DFT results

| Formula | Symmetry | Method | Cell volume per atom [A^3/atom] |
|---|---|---|---|
| Ru6TiScB | P42/mmc | SevenNet-0 (machine-learned potential) | 14 |